First-principles data

Q: What does rev-vdW-DF2 give for Ir(acac)(CO) adsorbed on Ir(211) (acac: acetylacetonate)?
A: The adsorbate Ir–C bond length is 1.86 Å.